DFT results

Y₅As₄Se (space group Immm, no. 71) by DFT-r2SCAN -> electrons per atom (filled shells, Y 4d) 2.0, electrons per atom (filled shells, As 4s) 1.5, band centre from the Fermi level (filled shells, As 4s) -11.07 eV, electrons per atom (filled shells, As 4p) 4.0, band centre from the Fermi level (filled shells, As 4p) -2.98 eV, electrons per atom (filled shells, Se 4p) 4.7
Y3Ga4Al4 (space group Immm) by DFT-r2SCAN -> electrons per atom (filled shells, Y 4d) 2.2, band centre from the Fermi level (filled shells, Y 4d) -2.26 eV, electrons per atom (filled shells, Ga 4s) 1.0, band centre from the Fermi level (filled shells, Ga 4s) -7.18 eV, electrons per atom (filled shells, Ga 4p) 2.4, band centre from the Fermi level (filled shells, Ga 4p) -3.18 eV
Pd₃Cd₂In (space group Cmmm, no. 65) by DFT-r2SCAN -> electrons per atom (filled shells, In 5p) 2.4, band centre from the Fermi level (filled shells, In 5p) -3.54 eV
Rb₂(AsF₆)F₂ (space group C2/m, no. 12) by DFT-r2SCAN -> electrons per atom (filled shells, F 2p) 5.5, band centre from the valence band top (filled shells, F 2p) -2.62 eV
C₉H₁₀N₂O (space group P1̄, no. 2) by r2SCAN+rVV10 -> electrons per atom (filled shells, C 2p) 2.7, band centre from the valence band top (filled shells, C 2p) -5.45 eV, electrons per atom (filled shells, H 1s) 0.6, band centre from the valence band top (filled shells, H 1s) -6.05 eV, electrons per atom (filled shells, O 2p) 4.7, band centre from the valence band top (filled shells, O 2p) -3.74 eV
RbH2AsO4 (space group Fdd2) by DFT-r2SCAN -> electrons per atom (filled shells, As 4p) 1.2, band centre from the valence band top (filled shells, As 4p) -4.20 eV, electrons per atom (filled shells, O 2p) 5.0, band centre from the valence band top (filled shells, O 2p) -2.04 eV
Rb₂PdI₂Br₄ (space group I4/mmm, no. 139) by r2SCAN+rVV10 -> electrons per atom (filled shells, Br 4p) 5.5, band centre from the valence band top (filled shells, Br 4p) -2.13 eV
Fe₃Al (triiron aluminide) (space group Fm3̄m, no. 225) by DFT-r2SCAN -> electrons per atom (filled shells, Fe 3d) 6.8, band centre from the Fermi level (filled shells, Fe 3d) -2.61 eV, electrons per atom (filled shells, Al 3p) 2.8, band centre from the Fermi level (filled shells, Al 3p) -3.69 eV
Ba₂Ag₄Zn₃Al (space group P4̄m2, no. 115) by DFT-r2SCAN -> electrons per atom (filled shells, Al 3p) 2.9, band centre from the Fermi level (filled shells, Al 3p) -2.16 eV
Ag₅ZnGa₂ (space group Immm, no. 71) by DFT-r2SCAN -> electrons per atom (filled shells, Ag 4d) 9.8, band centre from the Fermi level (filled shells, Ag 4d) -5.29 eV, electrons per atom (filled shells, Zn 3d) 10, band centre from the Fermi level (filled shells, Zn 3d) -7.89 eV, electrons per atom (filled shells, Ga 4s) 1.4, band centre from the Fermi level (filled shells, Ga 4s) -6.31 eV
TlBaYBr₆ (space group P3̄1c, no. 163) by r2SCAN+rVV10 -> electrons per atom (filled shells, Tl 6s) 2.0, band centre from the valence band top (filled shells, Tl 6s) -3.32 eV, electrons per atom (filled shells, Tl 6p) 0.8, electrons per atom (filled shells, Ba 5p) 6.0, band centre from the valence band top (filled shells, Ba 5p) -11.69 eV, electrons per atom (filled shells, Y 4d) 1.7
ZnGa2S4 (space group I-42m) by DFT-r2SCAN -> electrons per atom (filled shells, Zn 3d) 10, band centre from the valence band top (filled shells, Zn 3d) -6.12 eV, electrons per atom (filled shells, Ga 4s) 1.0, band centre from the valence band top (filled shells, Ga 4s) -7.53 eV, electrons per atom (filled shells, Ga 4p) 1.7, electrons per atom (filled shells, S 3p) 4.7
Zr₂As₃Se (space group P4mm, no. 99) by DFT-r2SCAN -> electrons per atom (filled shells, Zr 4d) 2.9, electrons per atom (filled shells, As 4s) 1.6, band centre from the Fermi level (filled shells, As 4s) -11.31 eV, electrons per atom (filled shells, As 4p) 3.5, band centre from the Fermi level (filled shells, As 4p) -3.73 eV, electrons per atom (filled shells, Se 4p) 4.5
Sr₂AcTaO₆ (space group P2₁/c, no. 14) by DFT-r2SCAN -> electrons per atom (filled shells, Ac 6d) 1.2, band centre from the valence band top (filled shells, Ac 6d) -2.24 eV, electrons per atom (filled shells, Ac 5f) 0.5, band centre from the valence band top (filled shells, Ac 5f) -1.60 eV, electrons per atom (filled shells, Ta 5d) 2.4, band centre from the valence band top (filled shells, Ta 5d) -3.13 eV
Cu₂RhTeO₆ (space group P1̄, no. 2) by r2SCAN+U -> electrons per atom (filled shells, Cu 3d) 9.5, band centre from the valence band top (filled shells, Cu 3d) -2.84 eV, electrons per atom (filled shells, Rh 4d) 7.3, band centre from the valence band top (filled shells, Rh 4d) -2.46 eV, electrons per atom (filled shells, Te 5s) 0.8, band centre from the valence band top (filled shells, Te 5s) -10.35 eV
Cs2K2HgAs2 (space group R-3m) by r2SCAN+rVV10 -> electrons per atom (filled shells, As 4s) 1.8, band centre from the valence band top (filled shells, As 4s) -9.46 eV, electrons per atom (filled shells, As 4p) 4.6, band centre from the valence band top (filled shells, As 4p) -0.92 eV